DFT results

crystal  symmetry  case  method  remark  surface formation energy [J m-2]
AlGeP  P3m1  (11-20) surface, 5.9 Å film  TM  doubtful: it includes the strain energy of another functional's geometry  1.1
Zr4TiZn5  P4/mmm  (110) surface, 9.2 Å film  DFT-PBEsol  -  1.9